| Formula | System | Functional | Remark | Result |
|---|---|---|---|---|
| pristine Ru(0001) | reaction HfCl4 → HfCl3* + Cl* at a full inhibitor layer of diethyl sulfide (bound by Et2S → C2H5S* + C2H5*; 2.5 per nm²), less one molecule per cell,, cell footprint 1.57 nm², gas pressure set to 10 Pa | transition-state theory on rev-vdW-DF2//r2SCAN+rVV10 | not checked against measurements; an unconfirmed saddle; the product can fall back, so it assumes a further step that takes 1 s; with estimated vibrations | log10(r_net / s⁻¹) per site at 150 °C, competing reactions neglected 1.1; log10(r_net / s⁻¹) per site at 250 °C, competing reactions neglected 1.0; log10(r_net / s⁻¹) per site at 350 °C, competing reactions neglected 0.9 |
| adsorbed SiN(CH3)2 on Si-terminated tetragonal WSi2(112) | - | rev-vdW-DF2 | - | nearest surface Si distance from adsorbate N 1.90 Å; shortest silicon-silicon bond from adsorbate to surface 2.38 Å; nearest surface W distance from adsorbate Si 2.68 Å; internal C-N bond length of the adsorbate 1.48 Å; internal N-Si bond length of the adsorbate 2.04 Å |